Task: estimate the PBEsol result for Mn₂Ag₂AsS₆ (C2/m) (no spin).
Answer: cell volume per atom 18 Å3/atom

Q: What does PBEsol give for CdSc₂SnO₆ (R3) (+0.5% uniaxial strain along [0001])?
A: The cell volume per atom is 12 Å3/atom.

Task: estimate the MACE-MPA-0 (machine-learned potential) result for GdMoO₄ (I4₁/amd).
Answer: cell volume per atom 15 Å3/atom

Task: estimate the HSE06 result for GaTaO₄ (Cmmm).
Answer: cell volume per atom 11 Å3/atom

Q: What does vdW-DF2 give for Pb₃CdSSe₃ (P4mm) (+0.5% biaxial strain in the (001) plane)?
A: The cell volume per atom is 31 Å3/atom.

Task: estimate the GFN1-xTB (tight binding) result for InAl7As8 (Pmm2).
Answer: cell volume per atom 22 Å3/atom

Task: estimate the MS0 result for Ni2HfGe2 (I4/mmm).
Answer: cell volume per atom 14 Å3/atom

Task: estimate the SevenNet-0 (machine-learned potential) result for Lu₅CSe₄ (I4/m).
Answer: cell volume per atom 21 Å3/atom